Computed values

Formula	Symmetry	Case	Functional	Remark	Result
MnCrSi$_{2}$	P2$_{1}$, no. 4	-	GGA-PBE	-	net magnetic moment 0.53 μB per atom
Ti2N2O	Cmc21	-	GGA-PBEsol	-	static dielectric constant 11.7
NbCu$_{3}$Se$_{3}$S	R3m, no. 160	-	PET-OMat-S (machine-learned potential)	-	lowest optical phonon at the zone centre (negative if imaginary) 74.65 cm⁻¹
ZrMoN2	P-3m1	at 7.5 GPa	GGA-PBEsol	-	change in volume -2.343 %
GaB$_{4}$P$_{5}$	Cm, no. 8	-1.2% (001) biaxial strain	GFN1-xTB (tight binding)	-	volume 13.6 Å³ per atom
PtTe	P63/mmc	-	PET-OMAD-S (machine-learned potential)	doubtful: it includes the strain energy of another functional's geometry	formation energy -0.17 eV per atom
antifluorite Rb$_{2}$Se	-	under 4 GPa pressure	GGA-PBE	-	theoretical band gap 2.13 eV
Zn$_{6}$HfSrGe$_{3}$	P-6, no. 174	-	GGA-PBEsol	-	lattice constant a 7.473 Å; lattice constant c 3.974 Å; density 7.571 g/cm³; mean distance to the nearest neighbour 2.605 Å